Compound & System & Theory & Remark & Result \\
\hline
a-HfO2 functionalized with OH at 6.7 groups/nm² & C atom (bonded to 2 H, C and Ga; one of 3 alike) of intact adsorbed GaEt3, adsorbed at a surface density of 0.84 × 10¹⁴ per cm² & r²SCAN ΔSCF on r²SCAN+rVV10 geometries & not checked against measurements; one small patch, and a learned potential made the glass & core-level C 1s binding-energy shift (relative to C bonded to 2 H, C and Ga in gaseous GaEt3) -2.01 eV; initial-state part of the C 1s shift (relative to C bonded to 2 H, C and Ga in gaseous GaEt3) -0.82 eV; final-state (screening) part of the C 1s shift (relative to C bonded to 2 H, C and Ga in gaseous GaEt3) -1.19 eV \\
MoO2Cl2 on Si0.5Ge0.5(100) where every dimer has OH on its Si atom and H on its Ge atom, these alternating sides along the row & coverage 0.82 per nm², reacted: split into MoOCl2 (on Ge and H) and O (on Ge and Si), 1 Mo-O bond opened & rev-vdW-DF2//r²SCAN+rVV10 & not checked against measurements; one random arrangement of the alloy; other products may be lower & adsorption energy of the reacted state relative to the gas-phase molecule (negative if exothermic) -0.88 eV \\
the aqueous conversion of [Zn(NH2OH)2(H2O)4]²⁺ (octahedral, singlet, ligand bound by 1 O on N and 1 amine N, protonated at O on N and amine N) to [Zn(NH2OH)2(H2O)4]²⁺ (octahedral, singlet, ligand bound by 1 O on NH and 1 amine N, protonated at O on N and coordinated O on N) & ligand, in any protonation state: hydroxylamine & LC-ωPBE-D3(BJ)/SMD//B3LYP-D4 with no outer waters & not checked against measurements; a structure keeps a stray imaginary mode & standard Gibbs energy change (ΔG°, 25 °C) 24.3 kJ mol⁻¹ \\
NbN/Al0.67Sc0.33N/NbN stack in short circuit ((0001)-oriented wurtzite film, Nb-terminated (111) electrodes) & monodomain ordered-alloy ferroelectric (zigzag minority-cation chains) 8 cation layers thick, B1 NbN constrained to its in-plane lattice, abrupt interfaces & LDA on r²SCAN+rVV10 geometries & the same calculation in HSE06 missed its lab check; the electrode is strained by up to 5.0%; a band edge may be pinned at the Fermi level & Schottky barrier for electrons Φ_Bn (P away from the contact) 0.74 eV; n-type SBH (polarization into the interface) 0.16 eV; p-type Schottky barrier with polarisation pointing away from the interface 1.84 eV; p-type SBH (polarization into the interface) 2.42 eV \\